First-principles data

According to DFT (r2SCAN), a (20-21)-oriented surface of HfCo2 intermetallic in P6_3/mmc has an E_surf of 2.51 J/m2.
At the DFT (r2SCAN) level, a (001)-oriented surface of YIrZn intermetallic in Cmcm shows an E_surf of 1.36 J/m2.
According to DFT (r2SCAN), the (101) surface of ScHf5Pd16Si7 in P4/mmm has an E_surf of 1.82 J/m2.
At the DFT (r2SCAN) level, a (001)-oriented surface of Fe6CoGe (iron cobalt germanide) in P4/mmm shows an E_surf of 1.96 J/m2.
At the DFT (r2SCAN) level, a (211)-oriented Heusler Pd2TiSn surface shows an E_surf of 1.45 J/m2.
According to r²SCAN+rVV10, the (012) surface of BaSnS3 in Pnma has an E_surf of 0.59 J/m2.
According to DFT (r2SCAN), a (110)-oriented surface of Rb2SnP2 (rubidium tin phosphide) in Ibam has an E_surf of 0.24 J/m2.
According to DFT (r2SCAN), a (001)-oriented surface of Mo3Pd2 intermetallic in I4/mmm has an E_surf of 2.01 J/m2.